CsMnI3 (space group Pm-3m) / PBEsol+DMFT / max. long-lived d moment (PM state) 4.862 Bohr magnetons / maximum instantaneous local moment of a d shell 4.876 Bohr magnetons
MgMnTeO₆ (space group P312), at a pressure of 4 GPa / HSE06 (remark: not the ground state) / calculated bandgap energy 3.75 eV
Ni4Al5 (space group P-1) / r2SCAN / E_form -0.53 eV per atom
MgPtGa (space group P6₃/mmc) / MACE-MPA-0 (machine-learned potential) / mean atomic volume 16.6 Å³ per atom
Co₂AgAl₄ (space group R-3m), AFM, alternating (11-20) planes / PBEsol / theoretical density 5.767 g cm⁻³ / avg. NN distance r_NN 2.472 Å
Ta₄Nb₄Mo (space group I4/mmm) / MS-B86bl / calculated bandgap energy 0.00 eV
ZrPdCuIn (space group F-43m) / LDA / D(E) averaged from about 0.2 eV below to about 0.2 eV above E_F 0.377 states/eV per atom / average electron speed at the Fermi level 4.664 10⁵ m/s
BaMgAg₂As₂O₈ (space group P-3) / SevenNet-0 (machine-learned potential) / elastic modulus C44 24.87 GPa / ν_VRH 0.333 / polycrystalline longitudinal elastic wave velocity v_l 4.450 km/s / polycrystalline transverse sound velocity 2.225 km/s / Debye temperature Θ_D from the average sound velocity 306.0 K